Calculated properties

When a Pd2NiGe4(10-11) slab (#166) (9.9 Å thick layer) is calculated with MGGAC, the work function is 4.9 eV.
We ran SOGGA on the (010) surface of Co5NiGa6 (Cmmm) (12.0 Å film) and found that its work function is 4.8 eV.
We ran r2SCAN on a (001)-oriented film of Pt5Ni4 (~8 Å thick ({210} of the parent cubic lattice), outermost Ni replaced by Ir) (remark: doubtful) and found that its work function is 5.2 eV.
When a (101)-oriented film of Zr6C2N (~10 Å slab cut parallel to {301} of the tetragonal parent structure, with Si occupying the outermost C sites) is calculated with HSE12s (remark: doubtful: this k-mesh is coarse for a metal), the work function is 4.8 eV.
We ran r2SCAN on a BaAgVTe3(0 0 1) slab (#11) (9.5 Å thick layer) and found that its work function is 5.1 eV.
We ran PBEsol on a ThPt2(0 0 1) slab (#139) (7.2 Å thick layer) and found that its work function is 3.6 eV.
We ran PBEsol on the (100) surface of PtCu2Al (I-4m2) (5.6 Å film) and found that its work function is 4.7 eV.
When a (10-10)-oriented film of La2PdAl6 (ca. 10 Å thick, in the ordered crystal's own setting, outermost Al sites occupied by Zn) is calculated with MS0, the work function is 2.9 eV.
We ran HSE06 on a ThCr2Si2-type SrRh2As2(1 0 1) slab (7.6 Å thick layer) and found that its work function is 4.1 eV.
We ran PBEsol on an Y2CoZn(1 1 0) slab (#123) (4.8 Å thick layer) and found that its work function is 3.1 eV.
We ran PBEsol on a Cu2BSe3(1 0 0) slab (#36) (5.5 Å thick layer) and found that its work function is 5.3 eV.
When a MoCo2Al(1 1 0) slab (#123) (9.5 Å thick layer) is calculated with r2SCAN, the work function is 4.6 eV.